DFT results

According to RPBE//r2SCAN+rVV10, initially clean W(110) after adsorption of 21.2 F atoms per nm² (surface area of 0.85 nm² per cell) (remark: a rebuilt layer, which a real surface needn't reach; r2SCAN+rVV10 missed its lab check on level shifts) has a work function of 5.36 eV and a change in work function from the unmodified surface of 0.71 eV.
According to rev-vdW-DF2, an adlayer of PF3 on Co/Si-terminated CoSi(100) (1.17 nm² cell) has a work function (0.9 per nm²) of 5.06 eV, a mean Bader charge per adsorbate (0.9 per nm²) of -0.08 e, a work function (1.7 per nm²) of 5.25 eV, a mean Bader charge per adsorbate (1.7 per nm²) of -0.06 e, a work function (2.6 per nm²) of 5.36 eV and a mean Bader charge per adsorbate (2.6 per nm²) of -0.05 e.
According to DFT (r2SCAN), an isolated 1.88 nm thick (10-10) slab of Ru (No. 194) (16 atomic layers thick, outermost Ru layer on each side 0.78 Å from the subsurface layer before relaxation) (remark: this method missed its lab check on elements' work functions; magnetic here, unlike the bulk, perhaps spuriously) has a work function of 4.77 eV.
According to rev-vdW-DF2, an atomic P adlayer on the Ni/Si-terminated NiSi(010) surface (b < a < c) (in-plane cell area 1.16 nm²) has a work function (14.7 per nm²) of 4.93 eV and a mean Bader charge per adsorbate (14.7 per nm²) of -0.23 e.
At the PBEsol on rescaled r2SCAN geometries level, an isolated 0.48 nm thick (111) slab of Au (No. 225) (2-layer slab) (remark: this method missed its lab check on elements' work functions) shows a work function of 5.51 eV.
According to rev-vdW-DF2, CN adsorbed on Ru/Si-terminated CsCl-type RuSi(110) (in-plane cell area 0.97 nm²) (remark: the surface itself rearranges; at best metastable in rev-vdW-DF2) has a work function (12.3 per nm²) of 9.24 eV and a mean Bader charge per adsorbate (12.3 per nm²) of -0.69 e.
At the rev-vdW-DF2 level, N(CH3)2 overlayer on TiN(100) with both N and Ti exposed (in-plane cell area 1.07 nm²) shows a work function (0.9 per nm²) of 3.22 eV, a mean Bader charge per adsorbate (0.9 per nm²) of -0.51 e, a work function (1.9 per nm²) of 3.26 eV, a mean Bader charge per adsorbate (1.9 per nm²) of -0.50 e, a work function (2.8 per nm²) of 3.29 eV and a mean Bader charge per adsorbate (2.8 per nm²) of -0.49 e.
At the r2SCAN+rVV10 level, initially clean Cu(100) after adsorption of 3.9 O atoms per nm² (surface area of 1.01 nm² per cell) (remark: this method missed its lab check on level shifts) shows a work function of 5.10 eV and a change in work function from the unmodified surface of 0.51 eV.
At the DFT (r2SCAN) level, a free-standing 1.31 nm diameter [111] nanowire of Al3Sc (Pm-3m) (56 atoms per repeat, as Al42Sc14) (remark: this method missed its lab check on elements' work functions) shows a work function of 3.84 eV.
At the rev-vdW-DF2 level, an adsorbed layer of NH2 on Al-terminated RuAl(100) (in-plane cell area 1.07 nm²) (remark: the surface itself rearranges) shows a work function (9.3 per nm²) of 3.07 eV, a mean Bader charge per adsorbate (9.3 per nm²) of -0.84 e, a work function (11.2 per nm²) of 3.13 eV, a mean Bader charge per adsorbate (11.2 per nm²) of -0.84 e, a work function (13.0 per nm²) of 2.79 eV and a mean Bader charge per adsorbate (13.0 per nm²) of -0.84 e.
At the PBEsol on rescaled r2SCAN geometries level, a free-standing 3.01 nm thick (111) film of RhAl (Pm-3m) (35 atomic layers, both faces Al-terminated) (remark: this method missed its lab check on elements' work functions) shows a work function of 4.64 eV.
According to RPBE on rescaled r2SCAN geometries, an isolated 1.78 nm thick (111) slab of Ir (No. 225) (8-layer slab) (remark: this method missed its lab check on elements' work functions) has a work function of 5.34 eV.
According to rev-vdW-DF2, a cyclopentadienyl adlayer on Al-terminated Al3Ta(110) (in-plane cell area 1.86 nm²) has a work function (0.5 per nm²) of 4.04 eV, a mean Bader charge per adsorbate (0.5 per nm²) of -0.76 e, a work function (1.1 per nm²) of 4.07 eV, a mean Bader charge per adsorbate (1.1 per nm²) of -0.76 e, a work function (1.6 per nm²) of 4.14 eV and a mean Bader charge per adsorbate (1.6 per nm²) of -0.77 e.
According to RPBE on rescaled r2SCAN geometries, a free-standing 0.67 nm thick (110) film of Mo (Im-3m) (3 atomic layers, with 7.1 F atoms/nm² adsorbed in an ordered layer on the top face) (remark: this method missed its lab check on elements' work functions) has a work function (mean of the top and bottom faces) of 4.79 eV.
At the r2SCAN+rVV10 level, epitaxial Ru strained to the in-plane lattice of Cu(100) (3-ML overlayer) shows a work function of 5.11 eV, a shortest distance from the first layer to substrate Cu of 2.65 Å, a Bader charge per atom of the first layer of -0.03 e, a magnitude of the top layer's Hirshfeld spin moment per atom of 0.00 μB and a top layer's d-band centre relative to the Fermi level of -1.65 eV.
According to RPBE on rescaled r2SCAN geometries, an isolated 0.62 nm thick (010) slab of TiSi2 (No. 70) (9-atomic-layer slab, Si termination on both sides, each truncated 0.72 Å above the underlying Ti layer, axes chosen so that a < b < c) (remark: this method missed its lab check on elements' work functions) has a work function of 4.41 eV.
At the rev-vdW-DF2 level, Al-terminated Al3Ti(110) with an adlayer of Cl atoms (in-plane cell area 1.4 nm²) (remark: the surface itself rearranges; may be far too high, as forms that rebuild the surface were set aside) shows a work function (10.0 per nm²) of 5.12 eV, a mean Bader charge per adsorbate (10.0 per nm²) of -0.83 e, a work function (11.4 per nm²) of 5.42 eV, a mean Bader charge per adsorbate (11.4 per nm²) of -0.84 e, a work function (12.9 per nm²) of 5.91 eV and a mean Bader charge per adsorbate (12.9 per nm²) of -0.83 e.
According to r2SCAN+rVV10, pseudomorphic Rh on Pt(111) (1 monolayer) (remark: the slab's magnetism may be an artefact) has a work function of 5.17 eV, a shortest distance from the first layer to substrate Pt of 2.70 Å, a Bader charge per atom of the first layer of 0.06 e, a magnitude of the top layer's Hirshfeld spin moment per atom of 1.25 μB and a top layer's d-band centre relative to the Fermi level of -1.76 eV.
At the RPBE on rescaled r2SCAN geometries level, a free-standing wire, 0.47 nm across and running along [010], of Ni2Si (No. 62) (6-atom Ni4Si2 repeat unit) (remark: this method missed its lab check on elements' work functions) shows a work function of 4.10 eV.
According to r2SCAN+rVV10, an epitaxial Ta film lattice-matched in plane to single-layer WS2 (3-ML overlayer) has a work function of 4.56 eV, a shortest distance from the first layer to substrate S of 2.47 Å, a Bader charge per atom of the first layer of 0.59 e, a magnitude of the top layer's Hirshfeld spin moment per atom of 0.53 μB and a top layer's d-band centre relative to the Fermi level of 1.21 eV.
According to PBEsol on rescaled r2SCAN geometries, an isolated 1.84 nm thick (111) slab of CoSi2 (No. 225) (18 atomic layers thick, terminated on each side by Si 0.77 Å above the next Co plane before relaxation, ordered top-side O adsorption at 8.2×10¹⁴ atoms/cm²) (remark: this method missed its lab check on elements' work functions) has a work function (mean of the top and bottom faces) of 6.03 eV.
According to rev-vdW-DF2, an adsorption layer of SiF on the (210) facet of TiSi (silicon termination, cell edges b < c < a) (in-plane cell area 0.97 nm²) (remark: at best metastable in rev-vdW-DF2) has a work function (14.4 per nm²) of 6.54 eV and a mean Bader charge per adsorbate (14.4 per nm²) of -0.18 e.
At the r2SCAN+rVV10 level, pseudomorphic Re on Pt(111) (1 monolayer) (remark: the slab's magnetism may be an artefact) shows a work function of 5.67 eV, a shortest distance from the first layer to substrate Pt of 2.65 Å, a Bader charge per atom of the first layer of 0.25 e, a magnitude of the top layer's Hirshfeld spin moment per atom of 0.00 μB and a top layer's d-band centre relative to the Fermi level of -0.99 eV.
According to r2SCAN+rVV10, epitaxial Ti strained to the in-plane lattice of Au(110) (film thickness 1 ML) has a work function of 3.83 eV, a shortest distance from the first layer to substrate Au of 2.68 Å, a Bader charge per atom of the first layer of 1.12 e, a magnitude of the top layer's Hirshfeld spin moment per atom of 1.52 μB and a top layer's d-band centre relative to the Fermi level of 0.63 eV.